| Compound | Symmetry | System | Theory | Remark | Energy of formation [eV] |
|---|---|---|---|---|---|
| Cd6HgTe7 | R3m | neutral point defect V(Te) (site 3 of 7), relative to the pure elements, supercell of 42 atoms | MACE-MPA-0 (machine-learned potential) | - | 2.5 |
| Sc5BiTe4 | Immm | neutral N interstitial, 30-atom cell, from the pure elements | r2SCAN meta-GGA | - | -1.9 |
| SrLaPt2P2 | P-3m1 | neutral La vacancy, 24-atom cell, from the pure elements | HSE06 hybrid DFT | doubtful: it includes the strain energy of another functional's geometry | 6.1 |
| HfAu6In | C2/m | neutral point defect V(Au) (next to 8 Au, 1 Hf and 3 In), relative to the pure elements, supercell of 32 atoms | WC | doubtful: it includes the strain energy of another functional's geometry | 0.8 |
| Mg2HfPt3 | P-3m1 | neutral point defect V(Mg) (next to 3 Hf, 3 Mg and 8 Pt), relative to the pure elements, supercell of 36 atoms | DFT-LDA | doubtful: it includes the strain energy of another functional's geometry | 2.8 |
| Zr2Ni2Sn | P42/mnm | neutral point defect V(Ni), relative to the pure elements, supercell of 40 atoms | r2SCAN+rVV10 | doubtful: it includes the strain energy of another functional's geometry | 1.4 |
| RuPtNi2Al2 | P4mm | neutral point defect V(Ru), relative to the pure elements, supercell of 24 atoms | DFT-LDA | doubtful: it includes the strain energy of another functional's geometry | 1.4 |
| TaRuB | Pmma | neutral B vacancy (9-fold site), 36-atom cell, from the pure elements | DFT (PBEsol) | - | 1.8 |
| Li2CaThTe4 | P2/m | neutral point defect Cu(i), relative to the pure elements, supercell of 32 atoms | DFT (PBEsol) | - | 0.7 |
| Ti5WMn4 | P4/mmm | neutral point defect Mn(W), relative to the pure elements, supercell of 40 atoms | PET-OMat-S (machine-learned potential) | - | -0.4 |
| La2Pd6Zn | P-3m1 | neutral point defect B(i), relative to the pure elements, supercell of 27 atoms | r2SCAN meta-GGA | - | 1.0 |
| SnZnSe2 | Pmmn | neutral point defect V(Se) (4-fold site), relative to the pure elements, supercell of 32 atoms | HSE06 hybrid DFT | doubtful: it includes the strain energy of another functional's geometry | 3.0 |